{"formula": "wurtzite GaN", "case": "zinc–vacancy complex (Zn_Ga–V_Ga), total magnetic moment 2 μB for q = 0 and 3 μB for q = -1, metastable configuration at q = 0", "xc": "HISS", "remark": "the same atoms are lower as another defect; may be a broken-symmetry spin state; the spin is unsure; the carrier changes its orbital on the way; such barriers missed their lab check, and real ones can be far lower", "Marcus capture barrier (hole capture at charge -1) [eV]": 0.31}
{"formula": "monoclinic HfO2", "case": "silicon–silicon complex (Si_Hf–Si_Hf), total magnetic moment 0 μB for q = -2 and 1 μB for q = -3, metastable configuration at q = -2", "xc": "HISS", "remark": "a lower electronic state was found; one charge is never the lowest (negative U); the pair isn't bound at some charges; other motions may carry the capture; one vibration describes it poorly; the host also self-traps holes; from an extrapolated curve; such barriers missed their lab check, and real ones can be far lower", "Marcus capture barrier (hole capture at charge -3) [eV]": 0.90}
{"formula": "4H-SiC", "case": "magnesium–magnesium complex (Mg_Si–Mg_Si), hk configuration on the Si sublattice, M = 3 μB (q = -1) and 2 μB (q = -2), metastable geometry in the -2 charge state", "xc": "HISS", "remark": "the spin is unsure; the pair isn't bound at some charges; such barriers missed their lab check, and real ones can be far lower", "Marcus capture barrier (electron capture at charge -1) [eV]": 1.69, "Marcus capture barrier (hole capture at charge -2) [eV]": 0.39}
{"formula": "ZB InP", "case": "substitutional ruthenium on the indium site (Ru_In), N↑ − N↓ equivalent to 0 μB at q = +1 and 1 μB at q = 0", "xc": "DD-r2SCAN", "remark": "such barriers missed their lab check, and real ones can be far lower", "Marcus capture barrier (electron capture at charge +1) [eV]": 0.24, "classical capture barrier from the configuration-coordinate curves (hole capture at charge 0) [eV]": 0.79, "Marcus capture barrier (hole capture at charge 0) [eV]": 0.62}
{"formula": "rutile GeO2", "sg": "No. 136", "case": "missing germanium atom (V_Ge), N↑ − N↓ equivalent to 2 μB at q = -2 and 1 μB at q = -3", "xc": "DFT-HSE06", "remark": "other motions may carry the capture; the carrier moves to other atoms on the way, and a lower barrier may exist; the carrier changes its orbital on the way; such barriers missed their lab check, and real ones can be far lower", "Marcus capture barrier (hole capture at charge -3) [eV]": 0.06}
{"formula": "ordered Hf0.5Zr0.5O2", "sg": "No. 7", "case": "substitutional nitrogen on the oxygen site (N_O), O site, 2 Hf + 2 Zr neighbours at a mean 2.19 Å, net moment 0 μB at charge +7 and 1 μB at charge +6, metastable form at charge +6", "xc": "HISS", "remark": "it has rearranged away from the named sites; one charge is never the lowest (negative U); an unsure charge correction; a lower structure may be missing; such barriers missed their lab check, and real ones can be far lower", "Marcus capture barrier (electron capture at charge +7) [eV]": 0.17}
{"formula": "α-quartz SiO2", "case": "germanium–vacancy complex (Ge_Si–V_O), N↑ − N↓ equivalent to 0 μB at q = +2 and 1 μB at q = +1", "xc": "DFT-r2SCAN", "remark": "one charge is never the lowest (negative U); an unsure charge correction; the carrier changes its orbital on the way; one vibration describes it poorly; such barriers missed their lab check, and real ones can be far lower", "Marcus capture barrier (electron capture at charge +2) [eV]": 0.83, "classical capture barrier from the configuration-coordinate curves (hole capture at charge +1) [eV]": 0.08, "Marcus capture barrier (hole capture at charge +1) [eV]": 0.13}
{"formula": "diamond cubic Si", "sg": "No. 227", "case": "substitutional gold atom adjacent to vanadium in an interstitial position, N↑ − N↓ equivalent to 1 μB at q = +1 and 2 μB at q = 0", "xc": "DFT-HSE06", "remark": "may be a broken-symmetry spin state; other motions may carry the capture; such barriers missed their lab check, and real ones can be far lower", "Marcus capture barrier (electron capture at charge +1) [eV]": 1.96}
{"formula": "zinc-blende CdTe", "sg": "F-43m", "case": "Pb on Cd's site, net spin 0 μB at charge +2 and 1 μB at charge +1", "xc": "DD-r2SCAN", "remark": "such barriers missed their lab check, and real ones can be far lower", "Marcus capture barrier (electron capture at charge +2) [eV]": 1.89, "classical capture barrier from the configuration-coordinate curves (hole capture at charge +1) [eV]": 0.02, "Marcus capture barrier (hole capture at charge +1) [eV]": 0.02}
{"formula": "hexagonal La2O3", "sg": "P-3m1", "case": "N on O's site, net spin 0 μB at charge +7 and 1 μB at charge +6, in a metastable form at charge +7", "xc": "HISS", "remark": "it has rearranged away from the named sites; a lower electronic state was found; one charge is never the lowest (negative U); an unsure charge correction; other motions may carry the capture; such barriers missed their lab check, and real ones can be far lower", "Marcus capture barrier (electron capture at charge +7) [eV]": 2.18}
{"formula": "wurtzite AlN", "sg": "No. 186", "case": "gallium–vacancy complex (Ga_Al–V_Al), N↑ − N↓ equivalent to 2 μB at q = -1 and 1 μB at q = -2", "xc": "DD-r2SCAN", "remark": "such barriers missed their lab check, and real ones can be far lower", "Marcus capture barrier (hole capture at charge -2) [eV]": 1.36}
{"formula": "rutile (TiO2)", "case": "substitutional fluorine on the oxygen site (F_O), N↑ − N↓ equivalent to 0 μB at q = +1 and 1 μB at q = 0", "xc": "HISS", "remark": "depends on the cell's size; the host also self-traps holes; from an extrapolated curve; such barriers missed their lab check, and real ones can be far lower", "Marcus capture barrier (hole capture at charge 0) [eV]": 0.86}
{"formula": "cubic GaAs", "case": "carbon–vacancy complex (C_As–V_As), total magnetic moment 0 μB for q = 0 and 1 μB for q = -1, metastable configuration at q = 0", "xc": "DFT-r2SCAN", "remark": "one charge is never the lowest (negative U); other motions may carry the capture; such barriers missed their lab check, and real ones can be far lower", "Marcus capture barrier (hole capture at charge -1) [eV]": 0.13}
{"formula": "monoclinic Ga2O3", "case": "substitutional phosphorus on the oxygen site (P_O), on the O site with 4 Ga neighbours at a mean 2.01 Å, and after taking an electron on the O site with 3 Ga neighbours at a mean 1.87 Å, net spin 0 μB at charge +7 and 1 μB at charge +6", "xc": "DD-r2SCAN", "remark": "it has rearranged away from the named sites; the same atoms are lower as another defect; one charge is never the lowest (negative U); an unsure charge correction; one vibration describes it poorly; the host also self-traps holes; from an extrapolated curve; such barriers missed their lab check, and real ones can be far lower", "Marcus capture barrier (hole capture at charge +6) [eV]": 0.01}
{"formula": "baddeleyite (ZrO2)", "case": "substitutional cadmium on the zirconium site (Cd_Zr), N↑ − N↓ equivalent to 2 μB at q = +2 and 1 μB at q = +1", "xc": "DFT-r2SCAN", "remark": "the same atoms are lower as another defect; one charge would lose its carrier to a band; depends on the cell's size; the host also self-traps holes; from an extrapolated curve; such barriers missed their lab check, and real ones can be far lower", "Marcus capture barrier (hole capture at charge +1) [eV]": 0.17}
{"formula": "zinc-blende GaP", "case": "substitutional lithium on the gallium site (Li_Ga), N↑ − N↓ equivalent to 1 μB at q = -1 and 0 μB at q = -2", "xc": "DFT-r2SCAN", "remark": "depends on the cell's size; such barriers missed their lab check, and real ones can be far lower", "Marcus capture barrier (hole capture at charge -2) [eV]": 0.27}